First-principles data

Crystal & Case & Method & Remark & XPS chemical shift of Al 2p3/2 from the substrate component [eV] & Initial-state contribution to the substrate-referenced aluminum 2p3/2 binding-energy shift [eV] & Al 2p3/2 final-state shift vs. the substrate line [eV] \\
\hline
amorphous Al$_2$O$_3$ bearing 7.2 fluorine atoms per square nanometer & surface Al atom (bonded to F and 4 O, and to C of the adsorbate; 1.8 Å below the adsorbate-free surface's top heavy atom) beside intact adsorbed CF2, coverage 0.90 per nm² & r2SCAN ΔSCF on r2SCAN+rVV10 geometries & its lab check passed, but had no case like this; one small patch, and a learned potential made the glass; the surface is metastable, as it has a lower form; at best metastable, as a reacted form is lower & 0.60 & 0.46 & 0.14 \\